formula & space group & system & method & remark & ΔE$_{sub}$ [eV] \\
\hline
orthorhombic CuSScTe & Pmm2, No. 25 & zirconium replacing scandium, 1 in every 8 substituted & PET-OMat-S (machine-learned potential) & - & 0.88 \\
rhombohedral Al$_{3}$As$_{3}$GaP & R3m, No. 160 & zinc replacing gallium, 1 in every 4 substituted & PBE & - & 0.91 \\
hexagonal AlBaSi & P$\bar{6}$m2, No. 187 & strontium replacing barium, 1 in every 8 substituted & revTPSS & doubtful: it includes the strain energy of another functional's geometry & 0.05 \\
trigonal Ge$_{5}$Si$_{3}$ & P3m1, No. 156 & arsenic replacing germanium (site 5 of 5), 1 in every 20 substituted & MACE-MPA-0 (machine-learned potential) & - & 0.05 \\
AuCu3OS & R3m & P substituting for S, 1 in 4 & PBE & - & 1.02 \\
trigonal MoN$_{2}$Ti & P$\bar{3}$m1, No. 164 & oxygen replacing nitrogen, 1 in every 18 substituted & PBE & doubtful: it includes the strain energy of another functional's geometry & -1.74 \\
HfZrTiSe6 & P3m1 & Sc substituting for Hf, 1 in 4 & PBE+D3(BJ) & - & -0.07 \\
orthorhombic Al$_{6}$Mn & - & cobalt replacing manganese, 1 in every 4 substituted & PBEsol & - & -0.36 \\
trigonal BGe$_{2}$Ta & P3m1, No. 156 & phosphorus replacing germanium (7-fold site), 1 in every 18 substituted & PET-OMAD-S (machine-learned potential) & - & -0.53 \\
trigonal AlIn$_{2}$P$_{3}$ & P3m1, No. 156 & tellurium replacing phosphorus (next to 4 In), 1 in every 12 substituted & PET-MAD-S 1.6 (machine-learned potential) & - & 0.42 \\
monoclinic Al$_{2}$As$_{4}$In$_{3}$N & Cm, No. 8 & gallium replacing aluminum (site 2 of 2), 1 in every 6 substituted & PBEsol & doubtful & 0.27 \\
trigonal ZrTe$_{2}$ (zirconium ditelluride) & P$\bar{3}$m1, No. 164 & bromine replacing tellurium, doped at 1 in 18, biaxially strained by -0.75% in the (0001) plane & PET-MAD-S 1.6 (machine-learned potential) & doubtful: it includes the strain energy of another functional's geometry & -1.19 \\
rhombohedral Sb$_{2}$SeTe$_{2}$ & R3m, No. 160 & magnesium replacing antimony (next to 3 Se and 3 Te), 1 in every 14 substituted & PBE+D3(BJ) & doubtful & -1.41 \\
bcc barium & - & cesium on a lattice site, 1 in every 32 substituted & optB88-vdW & doubtful: it includes the strain energy of another functional's geometry & 0.63 \\
W2STe3 & P3m1 & Cl substituting for S, 1 in 4 & rev-vdW-DF2 & - & 1.22 \\
trigonal Ge$_{2}$SeSnTe$_{2}$ & P3m1, No. 156 & arsenic replacing tellurium (3-fold site), 1 in every 8 substituted & PBE & - & 0.54 \\
Y2GaAlN4 & P2/m & Pb substituting for Ga, 1 in 4 & PBE & doubtful: it includes the strain energy of another functional's geometry & 3.41 \\
hexagonal WSi2 & P6222 & In substituting for Si, 1 in 18 & PET-OMat-S (machine-learned potential) & - & 2.11 \\
cubic WO$_{3}$ (tungsten trioxide) & Im$\bar{3}$, No. 204 & molybdenum replacing tungsten, 1 in every 8 substituted & PBE & doubtful & 1.05 \\
TaPtS3Se & P3m1 & As substituting for S (site 2 of 3), 1 in 12 & PBE+D3(BJ) & - & 0.86 \\
monoclinic Ba$_{2}$Sb$_{2}$Zn & C2/c, No. 15 & gold replacing zinc, 1 in every 6 substituted & PBE & doubtful: it includes the strain energy of another functional's geometry & 0.30 \\
hexagonal GaInTe$_{2}$ & P$\bar{6}$m2, No. 187 & phosphorus replacing tellurium (next to 3 Ga), 1 in every 16 substituted & PBE+D3(BJ) & - & 0.74 \\
tetragonal HfTiO$_{4}$ (hafnium titanate) & I$\bar{4}$m2, No. 119 & bismuth replacing titanium, 1 in every 5 substituted & PBE & doubtful & 7.00 \\
trigonal AlInN$_{3}$Sc & P3m1, No. 156 & lead replacing indium, 1 in every 4 substituted & PBE & doubtful: it includes the strain energy of another functional's geometry & 2.63 \\